Al incorporated on the Zn sublattice in Zn$_3$(AsO$_4$)$_2$ in P2$_1$/c (Wyckoff position 2a (0, 0, 0)) was studied in r2SCAN with HSE06 band edges (remark: further charges may be stable), where its number of singly occupied orbitals in the +1 charge state equals 0.00 and its number of singly occupied orbitals in the 0 charge state equals 1.
C incorporated on the O sublattice in B-type Dy$_2$O$_3$ (Wyckoff position 2a (0, 0, 0)) was studied in r2SCAN with HSE06 band edges, where its number of singly occupied orbitals in the +4 charge state equals 0.00, its number of singly occupied orbitals in the +3 charge state equals 1, its number of singly occupied orbitals in the +2 charge state equals 0.00, its number of singly occupied orbitals in the 0 charge state equals 2, its number of singly occupied orbitals in the -1 charge state equals 1 and its number of singly occupied orbitals in the -2 charge state equals 0.00.
Within r2SCAN with HSE06 band edges, Al incorporated on the Mg sublattice in double perovskite Ba$_2$MgWO$_6$ in Fm$\bar{3}$m (remark: further charges may be stable) is found to have a number of singly occupied orbitals in the +1 charge state of 0.00 and a number of singly occupied orbitals in the 0 charge state of 1.
Within r2SCAN with HSE06 band edges, P incorporated on the N sublattice in cubic Si$_3$N$_4$ (remark: further charges may be stable) is found to have a number of singly occupied orbitals in the +4 charge state of 0.00, a number of singly occupied orbitals in the +1 charge state of 1, a number of singly occupied orbitals in the 0 charge state of 0.00, a number of singly occupied orbitals in the -1 charge state of 1 and a number of singly occupied orbitals in the -2 charge state of 0.00.
Mg vacancy in MgZnSeS in R3m was studied in r2SCAN with HSE06 band edges, where its number of singly occupied orbitals in the +2 charge state equals 0.00, its number of singly occupied orbitals in the -1 charge state equals 1 and its number of singly occupied orbitals in the -2 charge state equals 0.00.
Within r2SCAN with HSE06 band edges, Ni incorporated on the Ga sublattice in CaGa$_2$S$_4$ in Fddd (site multiplicity 32, Wyckoff letter h, frac. coords 0.12 0.26 0.75) is found to have a number of singly occupied orbitals in the +1 charge state of 0.00, a number of singly occupied orbitals in the -1 charge state of 2 and a number of singly occupied orbitals in the -2 charge state of 1.
Interstitial N in wurtzite-derived Mg$_2$SbN$_3$ was studied in r2SCAN with HSE06 band edges (remark: further charges may be stable), where its number of singly occupied orbitals in the +3 charge state equals 0.00, its number of singly occupied orbitals in the +2 charge state equals 1, its number of singly occupied orbitals in the 0 charge state equals 1 and its number of singly occupied orbitals in the -1 charge state equals 0.00.
F on S's site in sulvanite Cu3NbS4 in P-43m was studied in r2SCAN with HSE06 band edges, where its number of singly occupied orbitals in the +1 charge state equals 0.00, its number of singly occupied orbitals in the 0 charge state equals 1 and its number of singly occupied orbitals in the -1 charge state equals 0.00.